Computed values

| Crystal | Space group | System | Functional | Result |
|---|---|---|---|---|
| Mn₃GaN | Pm3̄m | in the ferromagnetic phase | DFT (LDA) | net moment 0.58 μB/atom |
| Cd2SSe | Cm | - | HSE06@PBE | theoretical band gap 1.64 eV |